First-principles data

- CsCl-type AgSc: PBE density of states within about 0.2 eV of the Fermi level 0.870 states/eV per atom, mean Fermi velocity 4.245 10⁵ m/s
- (010) Nb2AsP surface [No. 44], 5.2 Å thick: PBEsol density of states within about 0.2 eV of the Fermi level 0.910 states/eV per atom
- GaLi2, slab cut parallel to the (010) plane, ~9 Å thick, outermost Li replaced by Cd: PBE (remark: doubtful) density of states within about 0.2 eV of the Fermi level 0.459 states/eV per atom
- CuCo [No. 12]: vdW-DF-cx density of states within about 0.2 eV of the Fermi level 0.957 states/eV per atom, spin polarisation near the Fermi level -62.31 %, largest spin moment on one atom 1.599 μB
- RhRu3 [No. 63]: PBE density of states within about 0.2 eV of the Fermi level 1.058 states/eV per atom
- (001) orthorhombic diiron nitride surface, 9.5 Å thick: PBEsol density of states within about 0.2 eV of the Fermi level 0.974 states/eV per atom, spin polarisation near the Fermi level -46.19 %, largest spin moment on one atom 2.451 μB
- Fe2GeSi [P21], (100) surface, 13.7 Å film: r2SCAN density of states within about 0.2 eV of the Fermi level 0.659 states/eV per atom, spin polarisation near the Fermi level -49.28 %, largest spin moment on one atom 2.535 μB
- (010) WTaGe2Si2 surface [No. 38], 9.3 Å thick: LDA density of states within about 0.2 eV of the Fermi level 0.573 states/eV per atom